DFT results

formula & functional & result \\
\hline
Ge in Si(001) under −3% strain exposed to Sb at Δμ_Sb = −0.3 eV & r2SCAN meta-GGA & surface energy per unit area 0.674 J/m^2; potential at the clearing threshold -0.983 eV; distance in chemical potential to a phase boundary 0.68 eV \\
Ga in Si(001) under +0.5% strain exposed to Al at Δμ_Al = −0.2 eV & r2SCAN & surface energy per unit area 1.31 J/m^2; potential at the clearing threshold -0.465 eV; distance in chemical potential to a phase boundary 0.27 eV; ΔE (segregation) -1.13 eV \\